DFT results

Calculations on the C interstitial in zinc-blende Ge0.5Si0.5 with DFT-HSE06 (remark: a lower state may be missing; this method missed its lab check) yield a maximum stable charge state, q_max of 1 e and a minimum stable charge state of -1 e.